interstitial C near the interface of SiO₂ on the polar faces of 4H-SiC, 1.0 Å into the amorphous SiO2 from interface 1, the Si face, (0001), of 4H-SiC against SiO2, bonded to 1 H + 1 O + 1 Si at charge +2, bonded to 1 O + 3 Si at charge -2 | HSE06 (remark: one site in one model; shallow levels aren't counted; the defect moves or rebonds away from this site) | equilibrium defect charge at EF − EV = 0, referenced to the 4H-SiC valence band 2 e | stable charge state at the CBM of 4H-SiC 0.00 e